According to PBEsol, SiC: 4H-SiC with 2 N added and 3 C removed, in charge state +2, structure 1b022c has an energy from the start of 0.30 eV.